Task: estimate the PBE+D3(BJ) result for Nb replacing Mo (Nb_Mo) in 2H-MoS2 in P63/mmc (1 in every 8 substituted).
Answer: lattice parameter a 3.175 Å, cell parameter along the c axis 11.91 Å, avg. dopant–NN distance (6 neighbors) 2.430 Å and volume change per atom 0.354 %